Computed values

Within rev-vdW-DF2, chd* → cyclo[CH₂CHCHCHCHCH]* + H* on Mo(110) with 10.7 O nm⁻² preadsorbed (1.12 nm² cell, chd: 1,3-cyclohexadiene) (remark: this method missed its lab check on clean surfaces' barriers; the layer rearranges into a higher form than its reference, and a lower one may exist; the layer has a lower arrangement that the search missed) is found to have a forward activation barrier from the adsorbed reactant of 0.33 eV. Within rev-vdW-DF2, the Hf(NH₂)Br₂*-to-Hf(HBr)(NH)Br* step over the Hf/N-terminated HfN(100) facet (remark: this method missed its lab check; the path's real top is probably higher; probably too high; only an estimate, as no saddle converged) is found to have a forward activation barrier from the adsorbed reactant of 2.29 eV. the reaction Ru(PhEt)(chd)* → Ru(chd)* + PhEt* on Ru(10-15) precovered with 5.9 CO per nm² (1.69 nm² cell, PhEt: ethylbenzene, chd: 1,3-cyclohexadiene) was studied in rev-vdW-DF2 (remark: this method missed its lab check on clean surfaces' barriers; a bond is so stretched that an adsorbate may be little more than its pieces; an adsorbate's ring lies on the surface, and has nearly left its metal), where its forward activation barrier from the adsorbed reactant equals 0.08 eV. CH₂C(CH)NH* → CH₂C(CH)N* + H* on Al/Cu-terminated θ-CuAl₂(101) was studied in RPBE//rev-vdW-DF2 (remark: a pose that displaces a surface atom is lower), where its forward activation barrier from the adsorbed reactant equals 1.34 eV. *CF₃CHO → *CF₃CO + *H on Ir(111) predosed with nitrogen to 3.9 atoms nm⁻² (lateral cell area: 1.03 nm²) was studied in r²SCAN+rVV10//rev-vdW-DF2 (remark: the same calculation in rev-vdW-DF2 missed its lab check on clean surfaces' barriers), where its forward activation barrier from the adsorbed reactant equals 0.12 eV and its Ea,rev (from separately adsorbed products) equals 0.67 eV. the reaction CH4* → CH3* + H* on Rh(211) precovered with 7.5 CH3 per nm² (1.07 nm² cell) was studied in rev-vdW-DF2 (remark: this method missed its lab check on clean surfaces' barriers), where its forward activation barrier from the adsorbed reactant equals 1.33 eV, its Ea,rev (from separately adsorbed products) equals 0.41 eV, its transition-state energy referenced to the vapor-phase reactant equals 1.20 eV and its transition-state energy relative to that on the clean surface, both referenced to the gas phase equals 0.98 eV. SiH₃Cl(a) → SiH₃(a) + Cl(a) on Si-terminated Mo₃Si(110) predosed to a coverage of 7.4 Br atoms/nm² (lateral cell area: 1.35 nm²) was studied in optB88-vdW//rev-vdW-DF2 (remark: the same calculation in rev-vdW-DF2 missed its lab check on clean surfaces' barriers; the layer rearranges into a higher form than its reference, and a lower one may exist), where its forward activation barrier from the adsorbed reactant equals 1.44 eV and its transition-state energy referenced to the vapor-phase reactant equals 1.10 eV. the reaction AlCl3* → AlCl2* + Cl* on Al/Ni-terminated NiAl(110) precovered with 1.2 iPr-dad per nm² (1.64 nm² cell, iPr-dad: 1,4-diisopropyl-1,4-diazabutadiene) was studied in r²SCAN+rVV10//rev-vdW-DF2 (remark: the same calculation in rev-vdW-DF2 missed its lab check on clean surfaces' barriers), where its forward activation barrier from the adsorbed reactant equals 0.35 eV and its transition-state energy referenced to the vapor-phase reactant equals -1.88 eV. Within optB88-vdW//rev-vdW-DF2, the surface reaction SiHCl₃(ads) → SiCl₃(ads) + H(ads) on Ni/Si-terminated NiSi(111) initially covered with 6.9 Cl adatoms per nm² (lateral cell area: 1.16 nm²) (remark: the same calculation in rev-vdW-DF2 missed its lab check on clean surfaces' barriers; the barrier may be too high, as the path starts above the reactants' lowest state; the layer rearranges into a higher form than its reference, and a lower one may exist) is found to have a forward activation barrier from the adsorbed reactant of 1.21 eV and a transition-state energy referenced to the vapor-phase reactant of 0.69 eV. the reaction MoO2Cl2* → MoO2Cl* + Cl* on Si-terminated tetragonal MoSi2(112) precovered with 5.6 I per nm² (1.24 nm² cell) was studied in RPBE//rev-vdW-DF2 (remark: the surface itself rearranges; the layer rearranges into a higher form than its reference, and a lower one may exist; the search may have missed a lower arrangement of the layer; only an estimate, as no saddle converged; further bonds break past the saddle; the reactant is unbound in this method, so this means little), where its forward activation barrier from the adsorbed reactant equals 0.50 eV. Within r²SCAN+rVV10//rev-vdW-DF2, SiH₄(a) → SiH₃(a) + H(a) on Si-terminated NbSi₂(10-12) predosed to a coverage of 6.5 Br atoms/nm² (lateral cell area: 1.53 nm²) (remark: the same calculation in rev-vdW-DF2 missed its lab check on clean surfaces' barriers; the surface itself rearranges) is found to have a forward activation barrier from the adsorbed reactant of 0.69 eV, an Ea,rev (from separately adsorbed products) of 0.96 eV and a transition-state energy referenced to the vapor-phase reactant of 0.48 eV. Within optB88-vdW//rev-vdW-DF2, the elementary step WOF₄* → WOF₃* + F* on Si-terminated WSi₂(112) (tetragonal phase) at an initial F* coverage of 14.5 nm⁻² (lateral cell area: 1.24 nm²) (remark: the same calculation in rev-vdW-DF2 missed its lab check on clean surfaces' barriers; the surface itself rearranges; the layer has a lower arrangement that the search missed; the layer rearranges into a higher form than its reference, and a lower one may exist; may include a further rebuilding of the surface) is found to have a forward activation barrier from the adsorbed reactant of 1.98 eV. Within r²SCAN+rVV10//rev-vdW-DF2, the reaction Co(iPr-amd)2* → Co(iPr-amd)* + iPr-amd* on Si-terminated CoSi2(111) precovered with 6.1 Co per nm² (1.49 nm² cell, iPr-amd: N,N'-diisopropylacetamidinate) (remark: the same calculation in rev-vdW-DF2 missed its lab check on clean surfaces' barriers; the program warned about an electronic state; DFT didn't follow the whole path; may be bound too weakly, as this method favours another spin; the top lies below the separated reactants or products) is found to have a forward activation barrier from the adsorbed reactant of -0.40 eV. the SiH₃Cl* → SiH₂Cl* + H* step on PtSi(011) with Si termination, axes b < a < c, and 6.3 Cl per nm² preadsorbed (lateral cell area: 1.58 nm²) was studied in RPBE//rev-vdW-DF2 (remark: the reactant is unbound in this method, so this means little), where its forward activation barrier from the adsorbed reactant equals 1.33 eV. RuF₅* → RuF₄* + F* on the Al-terminated RuAl(100) surface with 5.6 CH₃/nm² preadsorbed (lateral cell area: 1.07 nm²) was studied in optB88-vdW//rev-vdW-DF2 (remark: the same calculation in rev-vdW-DF2 missed its lab check on clean surfaces' barriers; the layer rearranges into a higher form than its reference, and a lower one may exist), where its forward activation barrier from the adsorbed reactant equals 0.54 eV, its Ea,rev (from separately adsorbed products) equals 2.22 eV and its transition-state energy relative to that on the clean surface, both referenced to the gas phase equals 1.48 eV. Within r²SCAN+rVV10//rev-vdW-DF2, the reaction Ni(CH2CHCH2)(Cp)* → Ni(CH2CCH2)(Cp)* + H* on Si-terminated NiSi2(111) precovered with 7.8 Cl per nm² (1.15 nm² cell) (remark: the same calculation in rev-vdW-DF2 missed its lab check on clean surfaces' barriers; the surface itself rearranges; the layer rearranges into a higher form than its reference, and a lower one may exist) is found to have a forward activation barrier from the adsorbed reactant of 3.06 eV and a transition-state energy referenced to the vapor-phase reactant of 2.33 eV. the reaction Ni(cyclo[CCHCHCHCH])* → Ni* + cyclo[CCHCHCHCH]* on Al-terminated Ni2Al3(10-11) was studied in r²SCAN+rVV10//rev-vdW-DF2 (remark: the same calculation in rev-vdW-DF2 missed its lab check; the saddle is mainly another motion than the bond's breaking), where its forward activation barrier from the adsorbed reactant equals 1.75 eV. the reaction SiH3Cl* → SiH2Cl* + H* on Si-terminated C54-TiSi2(111) precovered with 5.9 I per nm² (1.36 nm² cell) was studied in r²SCAN+rVV10//rev-vdW-DF2 (remark: the same calculation in rev-vdW-DF2 missed its lab check on clean surfaces' barriers; the layer has a lower arrangement that the search missed; the saddle has no imaginary mode on a rigid slab; the surface itself rearranges; the layer rearranges into a higher form than its reference, and a lower one may exist), where its forward activation barrier from the adsorbed reactant equals 0.44 eV. the dissociation of Mo(NH₂)(PF₃)* into Mo(NH₂)* and PF₃* on Mo/N-terminated β-Mo₂N(001) was studied in r²SCAN+rVV10//rev-vdW-DF2 (remark: the same calculation in rev-vdW-DF2 missed its lab check; further bonds break past the saddle; the top lies below the separated reactants or products), where its forward activation barrier from the adsorbed reactant equals 0.32 eV. Within optB88-vdW//rev-vdW-DF2, the reaction Ti(N(CH3)2)2Cl2* → Ti(CH3NCH2)(N(CH3)2)Cl2* + H* on Al-terminated Al3Ti(110) precovered with 8.6 Cl per nm² (lateral cell area: 1.4 nm²) (remark: the same calculation in rev-vdW-DF2 missed its lab check on clean surfaces' barriers; the surface itself rearranges; may include a further rebuilding of the surface; the layer is metastable) is found to have a forward activation barrier from the adsorbed reactant of 1.30 eV and a transition-state energy referenced to the vapor-phase reactant of 0.41 eV. the fragmentation Ta(NH₃)Br₅(a) → TaBr₅(a) + NH₃(a) on (10-11)-oriented ε-TaN with nitrogen termination was studied in RPBE//rev-vdW-DF2 (remark: the path may rise further; only an estimate, as no saddle converged; a reactant or product has no intact minimum; further bonds break past the saddle; the top lies below the separated reactants or products), where its forward activation barrier from the adsorbed reactant equals -0.17 eV. Within optB88-vdW//rev-vdW-DF2, the reaction Al(hfac)Cl* → AlCl* + hfac* on Al/Cu-terminated η2-CuAl(001) (axes b < c < a) (hfac: hexafluoroacetylacetonate) (remark: the same calculation in rev-vdW-DF2 missed its lab check; the saddle has no imaginary mode on a rigid slab; the barrier may be too low, as DFT didn't follow the whole path) is found to have a forward activation barrier from the adsorbed reactant of 1.68 eV. the reaction SiHCl3* → SiHCl2* + Cl* on Si-terminated MnP-type RhSi(011) (axes b < a < c) precovered with 3.8 PF3 per nm² (1.58 nm² cell) was studied in r²SCAN+rVV10//rev-vdW-DF2 (remark: the same calculation in rev-vdW-DF2 missed its lab check on clean surfaces' barriers), where its forward activation barrier from the adsorbed reactant equals 1.37 eV and its transition-state energy referenced to the vapor-phase reactant equals 0.90 eV. the reaction CH3I* → CH3* + I* on Si-terminated HfSi(210) (axes b < c < a) was studied in rev-vdW-DF2 (remark: this method missed its lab check), where its forward activation barrier from the adsorbed reactant equals 0.60 eV and its transition-state energy referenced to the vapor-phase reactant equals -0.39 eV.